Calculated properties

compound; system; method; remark; result
amorphous In-Ga-Zn oxide (In:Ga:Zn = 1:4:1); "O atom (bonded to 1 In and 2 Ga; 2.72 Å from the defect) at an O vacancy holding one H (charge -1; as H on metal; the missing O was bonded to 1 In, 1 Ga and 1 Zn; nearest metals Zn at 2.2 Å, Ga at 2.2 Å, In at 2.5 Å, Ga at 2.8 Å and Zn at 3.1 Å)"; HSE06 on r²SCAN geometries; "such values missed their lab check; a learned potential made the glass; it may ionize in a larger cell; metals trap two of the electrons, and in HSE06 such forms are almost never as stable as charge +1"; C_Q(¹⁷O) 4.96 MHz
a-Ga-Zn-O (cation ratio Ga:Zn = 2:1); "O atom (bonded to 2 Ga and 1 Zn; 2.10 Å from the defect) at an O vacancy holding two H (charge +2; as one H on metal and a hydroxyl; the missing O was bonded to 2 Ga and 1 Zn; nearest metals Ga at 1.7 Å, Zn at 2.0 Å, Ga at 2.5 Å, Zn at 2.9 Å and Ga at 3.1 Å)"; HSE06 on r²SCAN geometries; "such values missed their lab check; a learned potential made the glass; includes a lasting rearrangement of the glass"; C_Q(¹⁷O) 3.94 MHz
a-In-Zn-O (cation ratio In:Zn = 5:1); "O atom (bonded to 4 In; 3.22 Å from the defect) at interstitial H (charge -1; as a hydroxyl; nearest metals Zn at 2.4 Å, Zn at 2.4 Å, Zn at 2.5 Å, In at 2.5 Å and In at 3.1 Å)"; r2SCAN meta-GGA; "such values missed their lab check; a learned potential made the glass; metals trap two of the electrons, and in HSE06 such forms are almost never as stable as charge +1; includes a lasting rearrangement of the glass"; "C_Q(¹⁷O) 1.39 MHz; quadrupole asymmetry parameter η 0.49"
non-crystalline In–Ga–Zn oxide with [In]:[Ga]:[Zn] = 2:1:3; "O atom (bonded to 1 In and 3 Zn; 3.36 Å from the defect) at an O vacancy holding one H (charge +1; as H on metal; the missing O was bonded to 1 In and 2 Zn; nearest metals Zn at 1.8 Å, In at 2.0 Å, Zn at 2.6 Å, Zn at 3.4 Å and Zn at 3.4 Å)"; HSE06 on r²SCAN geometries; "such values missed their lab check; a learned potential made the glass"; C_Q(¹⁷O) 2.81 MHz
non-crystalline In–Ga–Zn oxide with [In]:[Ga]:[Zn] = 3:2:1; O atom (bonded to 1 In, 2 Ga and 1 Zn at 1.98 to 2.15 Å), no defects, quench #6; r²SCAN with semicore states; "such values missed their lab check; a learned potential made the glass"; C_Q(¹⁷O) 2.11 MHz
non-crystalline In–Ga–Zn oxide with [In]:[Ga]:[Zn] = 2:3:1; "O atom (bonded to 2 In and 1 Ga; 1.71 Å from the defect) at an O vacancy (charge +2; the missing O was bonded to 2 In and 2 Ga; nearest metals Ga at 2.1 Å, In at 2.3 Å, Ga at 2.4 Å, In at 2.7 Å and Ga at 3.3 Å)"; HSE06 on r²SCAN geometries; "such values missed their lab check; a learned potential made the glass"; C_Q(¹⁷O) 4.59 MHz
non-crystalline In–Ga–Zn oxide with [In]:[Ga]:[Zn] = 10:1:1; "O atom (bonded to 3 In; to 4 In without the defect; 1.77 Å from the defect) at an O vacancy (charge +2; the missing O was bonded to 2 In and 1 Ga; nearest metals Ga at 2.1 Å, In at 2.4 Å, In at 2.4 Å, Zn at 2.9 Å and In at 3.5 Å)"; LAK on r²SCAN geometries; "such values missed their lab check; a learned potential made the glass"; C_Q(¹⁷O) 3.74 MHz
a-In-Ga-O (cation ratio In:Ga = 2:1); "O atom (bonded to 2 In and 2 Ga; 2.78 Å from the defect) at interstitial H (charge +1; as a hydroxyl; nearest metals In at 2.5 Å, Ga at 2.6 Å, In at 2.6 Å, Ga at 2.8 Å and In at 2.8 Å)"; HSE06 on r²SCAN geometries; "such values missed their lab check; a learned potential made the glass"; C_Q(¹⁷O) 3.32 MHz
amorphous Ga-Zn oxide (Ga:Zn = 1:2); O atom (bonded to 3 Zn at 1.87 to 1.91 Å), defect-free, quenched sample 7; LAK on r²SCAN geometries; "such values missed their lab check; a learned potential made the glass"; C_Q(¹⁷O) 3.35 MHz
a-In-Zn-O (cation ratio In:Zn = 1:5); "O atom (neighbours Zn at 2.02 Å (which has 3 O), Zn at 2.11 Å (4 O), In at 2.20 Å (5 O), In at 2.22 Å (5 O); 3.0 Å from the defect) at an O vacancy holding one H (charge +1; as H on metal; the missing O was bonded to 4 Zn; nearest metals Zn at 1.9 Å, Zn at 2.0 Å, Zn at 2.2 Å, Zn at 2.3 Å and Zn at 2.7 Å)"; HSE06 on r²SCAN geometries; "such values missed their lab check; a learned potential made the glass"; "C_Q(¹⁷O) 2.88 MHz; quadrupole asymmetry parameter η 0.41"
a-In-Ga-O (cation ratio In:Ga = 1:1); "O atom (bonded to 3 In and 1 Ga; 3.42 Å from the defect) at an O vacancy (charge +2; the missing O was bonded to 3 Ga; nearest metals Ga at 2.0 Å, Ga at 2.2 Å, Ga at 2.3 Å, Ga at 3.2 Å and In at 3.5 Å)"; LAK on r²SCAN geometries; "such values missed their lab check; a learned potential made the glass"; C_Q(¹⁷O) -1.90 MHz
amorphous Ga-Zn oxide (Ga:Zn = 1:5); "O atom (bonded to 3 Zn; 2.36 Å from the defect) at interstitial H (charge -1; as a hydroxyl; nearest metals Ga at 2.4 Å, Zn at 2.6 Å, Zn at 2.7 Å, Zn at 2.8 Å and Zn at 2.8 Å)"; r2SCAN meta-GGA; "such values missed their lab check; a learned potential made the glass; metals trap two of the electrons, and in HSE06 such forms are almost never as stable as charge +1; includes a lasting rearrangement of the glass"; "C_Q(¹⁷O) 4.54 MHz; quadrupole asymmetry parameter η 0.53"
a-Ga-Zn-O (cation ratio Ga:Zn = 5:1); "O atom (bonded to 2 Ga and 1 Zn; 1.90 Å from the defect) at interstitial H (charge -1; as a hydroxyl; nearest metals Ga at 2.3 Å, Ga at 2.3 Å, Zn at 3.0 Å, Ga at 3.0 Å and Ga at 3.1 Å)"; r2SCAN meta-GGA; "such values missed their lab check; a learned potential made the glass; the structure isn't a minimum in HSE06; metals trap two of the electrons"; "C_Q(¹⁷O) 6.24 MHz; quadrupole asymmetry parameter η 0.25"
a-In-Ga-O (cation ratio In:Ga = 1:2); "O atom (bonded to 3 In and 1 Ga; 3.05 Å from the defect) at an O vacancy holding one H (charge -1; as H on metal; the missing O was bonded to 2 In and 1 Ga; nearest metals In at 1.9 Å, In at 1.9 Å, Ga at 1.9 Å, In at 3.3 Å and Ga at 3.5 Å)"; HSE06 on r²SCAN geometries; "such values missed their lab check; a learned potential made the glass; metals trap two of the electrons, and in HSE06 such forms are almost never as stable as charge +1"; C_Q(¹⁷O) 2.74 MHz
low-density non-crystalline InGaZnO4 (mass density 4.75 g/cm³); "O atom (bonded to 2 In and 2 Ga; 3.13 Å from the defect) at an O vacancy holding one H (charge -1; as H on metal; the missing O was bonded to 3 In; nearest metals In at 1.7 Å, In at 1.7 Å, In at 2.2 Å, Zn at 3.1 Å and Zn at 3.3 Å)"; LAK on r²SCAN geometries; "such values missed their lab check; a learned potential made the glass; it may ionize in a larger cell; metals trap two of the electrons, and in HSE06 such forms are almost never as stable as charge +1"; C_Q(¹⁷O) 2.01 MHz
non-crystalline In–Ga–Zn oxide with [In]:[Ga]:[Zn] = 1:2:1; "O atom (bonded to 1 In, 1 Ga and 1 Zn; 2.95 Å from the defect) at interstitial H (charge -1; as a hydroxyl; nearest metals Zn at 2.5 Å, Ga at 2.5 Å, Ga at 2.6 Å, Zn at 2.9 Å and Ga at 3.1 Å)"; r2SCAN meta-GGA; "such values missed their lab check; a learned potential made the glass; it may ionize in a larger cell; metals trap two of the electrons, and in HSE06 such forms are almost never as stable as charge +1; includes a lasting rearrangement of the glass"; "C_Q(¹⁷O) -5.45 MHz; quadrupole asymmetry parameter η 0.78"
a-In-Ga-O (cation ratio In:Ga = 1:5); "O atom (bonded to 3 Ga; 3.08 Å from the defect) at an O vacancy with one H 2.2 Å away (charge -1; as H on metal; the missing O was bonded to 3 Ga; the metals nearest to the vacant site are Ga at 1.5 Å, Ga at 1.6 Å, Ga at 2.2 Å, In at 3.2 Å and Ga at 3.4 Å)"; HSE06 on r²SCAN geometries; "such values missed their lab check; a learned potential made the glass; metals trap two of the electrons, and in HSE06 such forms are almost never as stable as charge +1"; C_Q(¹⁷O) 5.04 MHz
non-crystalline In–Ga–Zn oxide with [In]:[Ga]:[Zn] = 3:1:1; O atom (bonded to 3 In and 1 Zn at 1.96 to 2.30 Å), no defects, quench #8; r²SCAN with semicore states; "such values missed their lab check; a learned potential made the glass"; C_Q(¹⁷O) 1.70 MHz
a-Ga-Zn-O (cation ratio Ga:Zn = 1:1); "O atom (bonded to 2 Ga and 1 Zn; 2.96 Å from the defect) at an O vacancy holding two H (charge 0; as two H on metals; the missing O was bonded to 2 Ga and 1 Zn; nearest metals Ga at 1.8 Å, Zn at 2.0 Å, Zn at 3.0 Å, Zn at 3.1 Å and Ga at 3.2 Å)"; r2SCAN meta-GGA; "such values missed their lab check; a learned potential made the glass; includes a lasting rearrangement of the glass; the sign means little, as η is near 1"; "C_Q(¹⁷O) 3.93 MHz; quadrupole asymmetry parameter η 1"
amorphous In-Ga-Zn oxide (In:Ga:Zn = 1:1:4); "O atom (bonded to 1 Ga and 2 Zn; 2.96 Å from the defect) at an O vacancy (charge +2; the missing O was bonded to 4 Zn; nearest metals Zn at 1.9 Å, Zn at 2.0 Å, Zn at 2.2 Å, Zn at 2.5 Å and Zn at 3.4 Å)"; r2SCAN meta-GGA; "such values missed their lab check; a learned potential made the glass; includes a lasting rearrangement of the glass"; "C_Q(¹⁷O) 4.75 MHz; quadrupole asymmetry parameter η 0.47"
non-crystalline In–Ga–Zn oxide with [In]:[Ga]:[Zn] = 2:1:1; "O atom (bonded to 1 In, 1 Ga and 1 Zn; 3.76 Å from the defect) at an O vacancy (charge +2; the missing O was bonded to 2 In, 1 Ga and 1 Zn; nearest metals In at 2.1 Å, Ga at 2.4 Å, In at 2.7 Å, Zn at 2.7 Å and In at 3.5 Å)"; LAK on r²SCAN geometries; "such values missed their lab check; a learned potential made the glass"; C_Q(¹⁷O) 4.55 MHz
amorphous In-Zn oxide (In:Zn = 2:1); "O atom (bonded to 3 In; 3.03 Å from the defect) at an O vacancy (charge +2; the missing O was bonded to 2 In and 1 Zn; nearest metals In at 2.1 Å, Zn at 2.4 Å, In at 3.0 Å, Zn at 3.0 Å and In at 3.2 Å)"; LAK on r²SCAN geometries; "such values missed their lab check; a learned potential made the glass; includes a lasting rearrangement of the glass"; C_Q(¹⁷O) 4.20 MHz
Ga2O3 in the amorphous phase; "O atom (bonded to 3 Ga; 3.82 Å from the defect) at an O vacancy holding two H (charge 0; as two H on metals; the missing O was bonded to 3 Ga; nearest metals Ga at 1.8 Å, Ga at 1.9 Å, Ga at 2.0 Å, Ga at 2.8 Å and Ga at 3.2 Å)"; LAK on r²SCAN geometries; "such values missed their lab check; a learned potential made the glass"; C_Q(¹⁷O) 5.59 MHz
a-In-Zn-O (cation ratio In:Zn = 1:3); "O atom (bonded to 3 In; 3.86 Å from the defect) at interstitial H (charge +1; as a hydroxyl; nearest metals Zn at 2.4 Å, Zn at 2.5 Å, Zn at 2.7 Å, In at 2.8 Å and Zn at 3.0 Å)"; LAK on r²SCAN geometries; "such values missed their lab check; a learned potential made the glass"; C_Q(¹⁷O) 3.98 MHz
non-crystalline In–Ga–Zn oxide with [In]:[Ga]:[Zn] = 4:1:1; "O atom (bonded to 3 In and 1 Zn; to 4 In and 1 Zn without the defect; 2.87 Å from the defect) at an O vacancy holding one H (charge -1; as H on metal; the missing O was bonded to 4 In; nearest metals In at 1.6 Å, In at 2.0 Å, In at 2.3 Å, In at 2.7 Å and In at 3.8 Å)"; HSE06 on r²SCAN geometries; "such values missed their lab check; a learned potential made the glass; it may ionize in a larger cell; metals trap two of the electrons, and in HSE06 such forms are almost never as stable as charge +1"; C_Q(¹⁷O) 0.64 MHz
a-In-Zn-O (cation ratio In:Zn = 1:1); "O atom (bonded to 2 In and 2 Zn; 2.96 Å from the defect) at an O vacancy holding one H (charge +1; as H on metal; the missing O was bonded to 2 In and 2 Zn; nearest metals Zn at 1.9 Å, In at 2.1 Å, In at 2.2 Å, Zn at 2.3 Å and Zn at 3.0 Å)"; HSE06 on r²SCAN geometries; "such values missed their lab check; a learned potential made the glass; the sign means little, as η is near 1"; C_Q(¹⁷O) 3.53 MHz